Computed values

AsCeNi (P63/mmc), neutral vacant cerium site, 24-atom cell
functional: DFT (PBEsol)
average outward displacement of the defect's nearest neighbors: 0.005 Å
maximum host-atom displacement Δr_max: 0.073 Å

ZrTiN2 (P4/mmm)
functional: DFT (PBE)
lattice parameter a: 3.149 Å
unit cell dimension c: 4.449 Å
mass density: 6.288 g/cm^3
nearest-neighbor distance averaged over all atoms: 2.225 Å
min. internuclear distance: 2.225 Å

orthorhombic SnTi3 (001) surface, 4.7 Å film
functional: DFT (PBEsol)
nearest-neighbor distance averaged over all atoms: 2.702 Å
extent of the slab's atomic coordinates along the surface normal: 2.975 Å
min. internuclear distance: 2.636 Å

α-SnO (P4/nmm), sheet, 3 layers
functional: rev-vdW-DF2
nearest-neighbor distance averaged over all atoms: 2.245 Å
thickness excluding van der Waals radii: 12.14 Å
average layer spacing d_avg: 4.894 Å

willemite-II Si3N4 (I-43d), neutral N vacancy, 28-atom cell
functional: DFT (PBE)
total magnetic moment per cell: 1 μB
highest spin moment of any atom: 0.264 μB

HfO6Sr2Ti (P4/mmm)
functional: DFT (PBE)
mean atomic volume: 13.3 Å^3/atom

C3Hf2NZr2 (R-3m), bismuth incorporated on the hafnium sublattice, 1 in 8
functional: DFT (PBEsol)
N(E) within ~0.4 eV of E_F: 0.143 states/eV per atom

Al2GaInO6 (R3), cadmium incorporated on the indium sublattice, 1 in 4
functional: PBE+D3
total magnetic moment per cell: 1 μB
highest spin moment of any atom: 0.122 μB

As2Ga3Sb (100) surface (Imm2), 6.2 Å film
functional: DFT (PBEsol)
VBM depth below vacuum: 4.86 eV

zinc-blende ZnS (110) surface, 15.1 Å film
functional: DFT (PBEsol)
nearest-neighbor distance averaged over all atoms: 2.290 Å
extent of the slab's atomic coordinates along the surface normal: 13.56 Å
min. internuclear distance: 2.247 Å

ordered MgS0.5Se0.5 (11-20) surface (P3m1), 8.3 Å film
functional: DFT (PBEsol)
remark: doubtful: it includes the strain energy of another functional's geometry
specific surface energy: 0.58 J m⁻²

GaS (gallium monosulfide), arsenic incorporated on the sulfur sublattice in a sheet, under +1.2% of biaxial strain in its plane, 25% As
functional: TPSS
remark: doubtful
work function: 5.69 eV